Simulation summary

Sb at the Σ7 symmetric tilt grain boundary of bcc Mo with boundary plane (321) and tilt axis [-111] (solute on the Mo site 2.0 Å away from the interface plane, boundary area of 0.93 nm² per solute atom) was studied in r2SCAN (remark: this method missed its lab check), where its dopant or impurity segregation energy, bulk Mo substitutional site as zero (negative if trapped) equals -0.34 eV.